| formula | system | functional | remark | result |
|---|---|---|---|---|
| gas-phase reaction GeCl3(OSiH3) → GeCl2(OSiH3) + Cl | - | ωB97M(2)//PBE0-D3(BJ) | - | bond dissociation energy at 298 K (as an enthalpy) 383.7 kJ mol⁻¹ |
| O vacancy near the interface of amorphous Al<sub>2</sub>O<sub>3</sub> on bixbyite In<sub>2</sub>O<sub>3</sub>(001) | 1.9 Å into the amorphous Al2O3 from interface 2, at a site bonded to 3 Al | HISS | one site in one model; shallow levels aren't counted; a lower structure may be missing | stable charge state across the band gap of bixbyite In<sub>2</sub>O<sub>3</sub> 2 e |